Calculated properties

Compound, System, Theory, Remark, ¹¹⁵In isotropic hyperfine constant [MHz], b(¹¹⁵In) (A∥ = a + 2b) [MHz]
bixbyite In2O3, "substitutional vanadium impurity at the In site, charge +1, spin 1/2, on the In site with 6 O at a mean 2.19 Å, about C2 symmetry, nucleus: In with 6 O at 2.11 to 2.38 Å, 3.39 Å from the atom with the most spin, mean of 2 alike", r2SCAN on HSE06 geometries, the isotropic part lacks core polarization, 30.1, 0.49